Calculated properties

formula  symmetry  functional  remark  result
TiSiO<sub>4</sub>  #216  LDA  doubtful  harmonic mean of the directional hole effective masses 1.500 m0
KAl<sub>2</sub>NbO<sub>6</sub>  #12  r²SCAN+D3(BJ)  doubtful  harmonic mean of the directional hole effective masses 1.634 m0
Al<sub>6</sub>TeO<sub>12</sub>  #148  PBEsol  -  harmonic mean of the directional hole effective masses 1.104 m0; shear modulus (VRH average) 115.7 GPa; E<sub>Hill</sub> 295.6 GPa; c<sub>11</sub> 377.8 GPa; c<sub>12</sub> 134.7 GPa
In3BP4  Pmm2  r²SCAN  -  harmonic mean of the directional hole effective masses 0.173 m0
CsMg<sub>4</sub>P<sub>2</sub>As  #123  PBEsol+D3(BJ)  -  harmonic mean of the directional hole effective masses 0.558 m0
Na2MoO2S2  C2/c  r²SCAN  doubtful  harmonic mean of the directional hole effective masses 1.642 m0
Ga<sub>5</sub>PAs<sub>4</sub>  #119  LDA  -  harmonic mean of the directional hole effective masses 0.078 m0
CsNaMg2SbAs  Imm2  LDA  -  harmonic mean of the directional hole effective masses 0.521 m0; energy of mixing ΔE<sub>mix</sub> (reference states: CsNaMg<sub>2</sub>Sb<sub>2</sub> and CsNaMg<sub>2</sub>As<sub>2</sub>, both in space group P4mm) 7.796 meV atom⁻¹
Cu<sub>2</sub>ZrSe<sub>3</sub>  #12  r²SCAN  -  harmonic mean of the directional hole effective masses 0.504 m0
Au5BiF8  C2/m  r²SCAN  -  harmonic mean of the directional hole effective masses 0.978 m0
Li<sub>2</sub>BeZnSb<sub>2</sub>  #115  r²SCAN  -  harmonic mean of the directional hole effective masses 0.172 m0
InS3  P1  optB86b-vdW  -  harmonic mean of the directional hole effective masses 1.592 m0